First-principles data

r2SCAN meta-GGA gives lithium chromium nitride (Li7CrN4) [P4_2/nmc] an energy above hull of 0.0 meV/atom, a cohesive energy of 3.54 eV/atom and a density of 2.42 g/cm³.